Calculated properties

Ta-Pd-Au-Zn compound Ta3PdAu2Zn6 (#65); GGA-PBEsol; θD^el: 281.5 K
BiBr2I (C2/m); DD-RSH-CAM; theoretical Eg: 3.87 eV
Mg4SSe2Te (#121); GGA-PBEsol; mean atomic volume: 26.8 Å3/atom
CaSn4Se5 (calcium tin selenide) (#166), applied [0001]–[11-20] shear of +3.6%; PET-OMAD-S (machine-learned potential); strain energy: 4.741 meV/atom; shear stress τ: 1.602 GPa
Lu-Ni-Zn-Au compound Lu2Ni8ZnAu (#115); GGA-PBEsol; density of states within about 0.4 eV of the Fermi energy: 0.942 states/eV per atom
In5Br4I (#12); r²SCAN (remark: doubtful); electron effective mass m*: 0.28 mₑ
SiO2 (Cc); r²SCAN (remark: doubtful); direction-averaged hole mass mh (harmonic mean): 2.342 mₑ
FeTi2Si2 (iron titanium silicide) (#12), under biaxial strain of -1% in the (001) plane; AM05; density of states within about 0.2 eV of the Fermi energy: 0.549 states/eV per atom
CSe2 (#136); rev-vdW-DF2 (remark: doubtful); electron effective mass m*: 1.02 mₑ
Cu2GaBSe4 (#40); GGA-PBEsol; formation enthalpy: -0.25 eV/atom
Nb-Mn-Ru compound Nb4MnRu (#38); r²SCAN; ρ: 9.115 g cm⁻³; mean nearest-neighbour distance: 2.692 angstrom
La-Pt-Zn compound La2Pt3Zn3 (#38); optB88-vdW; mean atomic volume: 20.2 Å3/atom